Simulation summary

At the PBEsol level, SrB2S4 [Cccm] shows a B_0 of 48 GPa. At the PBEsol level, AgZn3InS5 [P1] (at 1 gigapascals) (remark: without LO-TO splitting) shows a highest optical phonon frequency at Γ of 349 cm-1. According to HSE06, Gd2BiO2 [I4/mmm] (under uniaxial strain of +1% in the [001] direction) has a magnetic moment per atom of 2.80 μB/atom. According to MACE-MPA-0+D3(BJ) (machine-learned potential), RbLi2OCl [P4/mmm] has an arithmetic mean of the Voigt and Reuss shear moduli of 16.92 GPa, a Young's modulus (Voigt–Reuss–Hill average) of 41.16 GPa, a frequency of the highest optical mode at Γ in the computed cell of 408.2 cm-1 and a Poisson's ratio from the Hill-averaged bulk and shear moduli of 0.216. According to PBEsol, CdSnAsSb [I2_12_12_1] has a V/N of 31.0 Å3/atom. According to HSE06, NaCuC2 [P4/mmm] (+2% (110) biaxial strain) has a theoretical lowest direct bandgap of 2.317 eV. According to M11-L, TaRh2Zn [I4/mmm] has a mean density of states in a window of roughly ±0.2 eV centred on E_F of 0.296 states/eV per atom and an average electron speed at the Fermi level of 6.942 10⁵ m/s. According to rMGGAC, MgLa2HfO6 [R3] has a direction-averaged hole mass m_h (harmonic mean) of 1.206 mₑ. At the AM05 level, Na2AlGaS4 [I-4] shows a lowest optical phonon frequency at Γ (imaginary shown as negative) of 94.94 cm-1. At the HSE06 level, Ti4HfRu [P4/mmm] shows an elastic tensor component C33 of 185.1 GPa, an elastic tensor component C44 of 83.05 GPa, a Poisson's ratio from the Hill-averaged bulk and shear moduli of 0.269, a polycrystalline longitudinal sound velocity of 5.609 km/s, a polycrystalline transverse sound velocity of 3.151 km/s and a Debye temperature from elastic constants of 405.1 K. According to r2SCAN+D3(BJ), Cu2TiCl6 [R3] has a theoretical lowest direct bandgap of 1.054 eV. According to r2SCAN, Ti2AlC [R3m] has a mean density of states in a window of roughly ±0.2 eV centred on E_F of 0.333 states/eV per atom and an average electron speed at the Fermi level of 4.365 10⁵ m/s.